First-principles data

* NH2 adsorbed on the (211) face of iridium with an existing adlayer of 1.6 EtCp/nm², simulation cell of 1.82 nm² in the surface plane: rev-vdW-DF2 q_Bader(ads) -0.26 e, Δφ on adsorption -0.20 eV, highest harmonic wavenumber of the adsorbate 3443 1/cm
* atomic Ir adsorbed on Al/Ir-terminated IrAl(110) precovered with 4.9 AlCl per nm², simulation cell of 1.02 nm² in the surface plane: rev-vdW-DF2 (remark: the layer rearranges into a higher form than its reference, and a lower one may exist) q_Bader(ads) -2.04 e, Δφ on adsorption -0.12 eV, highest harmonic wavenumber of the adsorbate 157 1/cm
* Cu(hfac)(vtms) adsorbed on Al-terminated θ-CuAl2(001) precovered with 5.5 C2H5 per nm², 1.83 nm² cell, hfac: hexafluoroacetylacetonate, vtms: vinyltrimethylsilane, SiC5H12: rev-vdW-DF2 (remark: the surface itself rearranges; it may split as it lands) q_Bader(ads) -0.03 e, Δφ on adsorption 0.03 eV, highest harmonic wavenumber of the adsorbate 3147 1/cm
* Al(CH3)2Cl* on Al3Ta(110) (Al-terminated) with 7.2 Br per nm² pre-adsorbed, simulation cell of 1.4 nm² in the surface plane: rev-vdW-DF2 (remark: the surface itself rearranges; the layer rearranges into a lower form than its reference; may include a further rebuilding of the surface) q_Bader(ads) -0.02 e, Δφ on adsorption -0.24 eV, highest harmonic wavenumber of the adsorbate 3014 1/cm
* C2H4 on OH/H-terminated Ge(100)-(2×1), one of each per dimer, with the OH groups all on one side of the dimer row, non-dissociative adsorption, θ = 0.78 nm⁻²: r2SCAN+rVV10 (remark: at best metastable, as a reacted form is lower in r2SCAN+rVV10) total Bader charge summed over the adsorbate atoms, net of nuclear charge 0.03 e, vacuum level shift upon adsorption -0.10 eV
* HCOO adsorbed on Mo(321) precovered with 2.7 CH2CHCH2 per nm², 1.11 nm² cell: rev-vdW-DF2 q_Bader(ads) -0.73 e, Δφ on adsorption -0.09 eV, highest harmonic wavenumber of the adsorbate 2952 1/cm
* CO(ads) on TaSi2(10-12) with Si termination and a precoverage of 15.7 Si/nm², simulation cell of 1.53 nm² in the surface plane: rev-vdW-DF2 (remark: an adsorbed state may be short-lived; the layer has a lower arrangement that the search missed; the layer is metastable) q_Bader(ads) -1.09 e, Δφ on adsorption 0.30 eV, highest harmonic wavenumber of the adsorbate 1678 1/cm
* RhCl3 on Rh(111) with 9.9 preadsorbed O atoms per nm², simulation cell of 1.01 nm² in the surface plane: rev-vdW-DF2 (remark: the layer rearranges into a higher form than its reference, and a lower one may exist; the search may have missed a lower arrangement of the layer) q_Bader(ads) -0.11 e, Δφ on adsorption 0.13 eV, highest harmonic wavenumber of the adsorbate 363 1/cm